Calculated properties

crystal & case & theory & quadrupole coupling constant C$_Q$(²⁷Al) [MHz] & Voronoi spin population of the atom [electrons] \\
\hline
aluminum nitride (AlN) & Ca replacing Al, charge 0, spin 1/2, about Cs symmetry, nucleus: Al with 4 N at 1.88 to 1.90 Å, 3.28 Å from the atom with the most spin, mean of 2 alike & r²SCAN on HSE06 geometries & 2.47 & -0.001 \\